DFT results

WRu8 (space group I4/mmm) / PET-OMat-S (machine-learned potential) / elastic stiffness coefficient c44: 206.8 GPa / νH: 0.278 / speed of sound (longitudinal, polycrystalline): 6.127 km/s / transverse elastic wave velocity in the polycrystal: 3.399 km/s / Debye temperature from elastic constants: 466.7 K
W-Nb-Mo compound WNb2Mo4 (space group R3m, rhombohedral) / PET-OMAD-S (machine-learned potential) / elastic stiffness coefficient c44: 19.04 GPa / νH: 0.439 / speed of sound (longitudinal, polycrystalline): 4.864 km/s / transverse elastic wave velocity in the polycrystal: 1.607 km/s / Debye temperature from elastic constants: 214.2 K